Computed values

La2NSeF [C2/m], (110) surface, 11.4 Å film | HSE06 | average nearest-neighbor distance 2.455 Å | film thickness measured between the outermost atomic centers 10.62 Å | min. internuclear distance 2.134 Å
AlRu<sub>3</sub>Sc<sub>2</sub> [Cmmm, No. 65], (010) surface, slab thickness = 13.1 Å | r2SCAN | average nearest-neighbor distance 2.645 Å | film thickness measured between the outermost atomic centers 11.05 Å | min. internuclear distance 2.593 Å
Cr [Im-3m, No. 229], (311) surface, slab thickness = 8.9 Å | r2SCAN | average nearest-neighbor distance 2.304 Å | film thickness measured between the outermost atomic centers 8.099 Å | min. internuclear distance 2.148 Å
NiAgCu4Al2 [R3m], (11-20) surface, 10.3 Å film | r2SCAN | average nearest-neighbor distance 2.468 Å | film thickness measured between the outermost atomic centers 8.778 Å | min. internuclear distance 2.395 Å
Ca2Ni2GaC [Immm], (100) surface, 8.0 Å film | r2SCAN | average nearest-neighbor distance 2.122 Å | film thickness measured between the outermost atomic centers 6.226 Å | min. internuclear distance 1.750 Å
GaInSe<sub>2</sub> [Pmm2, No. 25], 2D sheet, 1 ML | HSE06+D3 | average nearest-neighbor distance 2.513 Å | z<sub>max</sub> − z<sub>min</sub> of the atomic positions 5.256 Å | a-axis lattice constant 3.889 Å | lattice parameter b 6.771 Å
InAu<sub>3</sub>Pd [Cmcm, No. 63], (001) surface, slab thickness = 7.9 Å | r2SCAN | average nearest-neighbor distance 2.810 Å | film thickness measured between the outermost atomic centers 6.164 Å | min. internuclear distance 2.674 Å
BaAu4As2 [C2/m], (100) surface, 12.0 Å film | r2SCAN | average nearest-neighbor distance 2.596 Å | film thickness measured between the outermost atomic centers 11.05 Å | min. internuclear distance 2.401 Å
TlRbO [C2/m, No. 12], (010) surface, slab thickness = 11.0 Å | HSE06 | average nearest-neighbor distance 2.414 Å | film thickness measured between the outermost atomic centers 9.493 Å | min. internuclear distance 2.179 Å
CaPdAuAg [I-4m2], (100) surface, 8.3 Å film | r2SCAN | average nearest-neighbor distance 2.847 Å | film thickness measured between the outermost atomic centers 6.777 Å | min. internuclear distance 2.751 Å
SnPd<sub>5</sub> [R32, No. 155], (10-10) surface, slab thickness = 8.3 Å | r2SCAN | average nearest-neighbor distance 2.703 Å | film thickness measured between the outermost atomic centers 6.872 Å | min. internuclear distance 2.637 Å
InPdTi, film with its surfaces parallel to the (10-10) planes, ca. 8 Å thick, outermost indium exchanged for zinc | PBEsol | average nearest-neighbor distance 2.578 Å | z<sub>max</sub> − z<sub>min</sub> of the atomic positions 6.589 Å | substituent–host nearest-neighbor distance in the film 2.537 Å
GaZnMg<sub>4</sub>, film with its surfaces parallel to the (110) planes, ca. 12 Å thick, outermost gallium exchanged for indium | PBEsol | average nearest-neighbor distance 2.855 Å | z<sub>max</sub> − z<sub>min</sub> of the atomic positions 9.750 Å | substituent–host nearest-neighbor distance in the film 2.997 Å
InAuPdLa [R3m, No. 160], (11-20) surface, slab thickness = 9.4 Å | r2SCAN | average nearest-neighbor distance 2.824 Å | film thickness measured between the outermost atomic centers 7.212 Å | min. internuclear distance 2.693 Å
Al<sub>3</sub>IrHf<sub>3</sub>Si<sub>2</sub> [P-62m, No. 189], (10-10) surface, slab thickness = 11.3 Å | r2SCAN | average nearest-neighbor distance 2.584 Å | film thickness measured between the outermost atomic centers 10.03 Å | min. internuclear distance 2.502 Å
MnRb<sub>2</sub>I<sub>6</sub> [Fm-3m, No. 225], (111) surface, slab thickness = 6.4 Å | r2SCAN | average nearest-neighbor distance 2.952 Å | film thickness measured between the outermost atomic centers 3.175 Å | min. internuclear distance 2.721 Å